Task: estimate the LDA result for the point defect Vac_Al^{0} (site 1 of 3) in TiAl5 (Cmmm) (36-atom cell, Al-rich growth conditions) (remark: doubtful: it includes the strain energy of another functional's geometry).
Answer: defect formation energy 1.31 eV

Task: estimate the rev-vdW-DF2 result for the point defect F_i^{0} in HfTe2 (P-3m1) (27-atom supercell at -2.4% equibiaxial strain parallel to (0001), Hf-rich growth conditions).
Answer: defect formation energy -2.20 eV

Q: What does HISS give for the (110) facet of YScIrNi (F-43m) (film thickness 6.9 Å) (remark: doubtful: it includes the strain energy of another functional's geometry)?
A: The surface energy is 1.46 J/m2.

Q: What does r²SCAN give for the (001) surface of Mg5Au6Ga (Immm) (6.9 Å film)?
A: The work function is 4.09 eV.

Q: What does SevenNet-l3i5 (machine-learned potential) give for BaIr2 (P4332)?
A: The energy of formation is -0.11 eV/atom.

Q: What does r²SCAN+rVV10 give for a neutral Ru-on-Co antisite in RuCoGaSi (F-43m) (32-atom cell)?
A: The density of states within about 0.4 eV of the Fermi level is 0.350 states/eV per atom.

Q: What does r²SCAN give for the point defect Vac_Ti^{0} in HfWTi2O8 (C222) (36-atom supercell)?
A: The density of states within about 0.4 eV of the Fermi level is 0.197 states/eV per atom, the spin polarisation near the Fermi level is 43.55 %, the net spin moment of the cell is 1.83 μB and the largest spin moment on one atom is 0.420 μB.

Task: estimate the PBEsol result for Mo substituting for Ge in Ge (P-3m1) (1 in 36).
Answer: substitution energy 3.03 eV